Simulation summary

Crystal	Space group	Functional	Result
monoclinic Ag3Al4	C2/m	r2SCAN	elastic constant (C46) 9.6 GPa
monoclinic Sr2YTaO6 (strontium yttrium tantalate)	C2/m	r2SCAN	elastic constant (C11) 267 GPa; elastic constant (C12) 72.1 GPa; elastic constant (C13) 108 GPa; elastic constant (C22) 254 GPa; elastic constant (C23) 109 GPa; elastic constant (C33) 260 GPa